First-principles data

Compound, Symmetry, Theory, Shortest interatomic distance involving In [Å]
InSeBr (indium selenide bromide), "P21/m, monoclinic", r²SCAN+D3(BJ), 2.651